Calculated properties

RPBE//rev-vdW-DF2 predicts that the reaction Ru(CH2CHCH2)* + H* → Ru* + CH3CHCH2* on Ru(0001) (remark: the saddle is only one stage's, and another may be higher; DFT didn't follow the whole path) has a ΔE‡ from the separately adsorbed reactants of 1.53 eV.
optB88-vdW//rev-vdW-DF2 predicts that SiHF3* on Si-terminated NiSi2(111) (remark: the same calculation in rev-vdW-DF2 missed its lab check) has an adsorption energy E_ads (negative = bound) of -0.27 eV and a reaction energy to form it from the gases HF, SiH4 and H2 of -4.33 eV.
PBEsol on HSE06 geometries predicts that interstitial H (charge +1; 2.2 Å into the orthorhombic Hf0.5Zr0.5O2 from the interface; nearest its centre are H at 0.0 Å, O at 1.0 Å and O at 1.8 Å) in a stack of interface model of orthorhombic Hf0.5Zr0.5O2(100) on a-SiO2 (remark: atoms' shifts narrowly missed their lab check; one small model of the interface; the alloy is an ordered stand-in) has an initial-state O 1s BE shift due to the defect for the atom with the 2nd highest of 3 distinct values 2.6 Å from its center of 0.18 eV, an initial-state O 1s core-level shift (CLS) in binding energy due to the defect for a single atom at 2.6 Å from its centre (highest in value of 3 inequivalent sites there) of 0.24 eV, a mean defect-induced chemical shift of the zirconium 3d binding energy (initial state, 2 atoms at 2.7 Å from the defect centre) of 0.20 eV, an initial-state Si 2p BE with the defect minus that without it, for one atom 3.1 Å from the defect center of 0.33 eV, an initial-state O 1s BE with the defect minus that without it, for one atom 3.2 Å from the defect center of 0.17 eV and a defect-induced chemical shift of the oxygen 1s binding energy (initial state, one atom, 3rd highest value among 3 environments at 3.4 Å from the defect centre) of 0.11 eV.
rev-vdW-DF2//r2SCAN+rVV10 predicts that the reaction O-H* + Si3H8 → O-SiH(SiH3)2* + H2 on amorphous Al2O3 surface with an OH density of 7.2 nm⁻² (1.11 nm² cell) (remark: r2SCAN+rVV10 missed its lab check on barriers; a higher saddle may lie on the way; one patch of a glass that a learned potential made; other bonds change too; the slab has a lower form) has a ΔE‡ relative to the separated reactants of 0.24 eV.
RPBE ΔSCF on r2SCAN+rVV10 geometries predicts that a Cl atom (in C2H6ClSi; bonded to Si, and to Cu of the surface) of reacted SiMe2Cl2 (split into C2H6ClSi (on Cu) and Cl (on Cu)) on bare Cu(111) (coverage 1.14 per nm²) (remark: its lab check passed, but had no case like this; other products may be lower) has a Cl 2p3/2 binding energy (referenced to the Fermi level, calibrated to one measured line) of 198.90 eV.
PBE0-D3(BJ)//ωB97X-D3(BJ) predicts that the gas-phase dissociation GaCl2(NMe2) → GaCl(NMe2) + Cl (remark: not checked against measurements) has a BDE at 0 K of 4.30 eV.
HSE06-D3//r2SCAN+rVV10 gives NH3 on the fully Si–H terminated Si(111) surface (coverage 0.87 per nm², intact) (remark: not checked against measurements) an adsorption energy (negative if bound) of -0.13 eV.
r2SCAN+rVV10//rev-vdW-DF2 gives *SiH2F → *SiHF + *H on the Si/Ti-terminated Ti5Si3(0001) facet (remark: the same calculation in rev-vdW-DF2 missed its lab check; run without spin, with rev-vdW-DF2's change with spin added; the program warned about an electronic state) an activation energy from the adsorbed reactant of 0.63 eV.